Calculated properties

We ran VASP (RPBE) on −0.2% strained Pt/Cu/Ru(0001) at 190 °C and found that its min. ΔE<sub>ex</sub> with the 2nd layer is -0.07 eV, its M–CO stretching frequency of atop CO is 438 cm⁻¹ and its vibrational frequency of the C–O stretch of CO on the atop site is 2073 cm⁻¹.